formula, space group, system, functional, remark, result
Ta3Hf2, C2/m, -, DFT-PBEsol, -, theoretical energy gap 0.00 eV
GeSb2Se4, -, sheet, HSE06@PBE, "doubtful: the step to a band edge, which was taken from another method's bands, may not hold here", theoretical largest E_g near the Fermi energy 0.437 eV; theoretical ε(lowest unoccupied) − ε(highest occupied) 0.437 eV